Simulation summary

Compound  Symmetry  Case  Method  V/N [Å³ per atom]
W3MoO12  Pmm2, #25  +1.5% uniaxial strain along [010]  SevenNet-0 (machine-learned potential)  14.5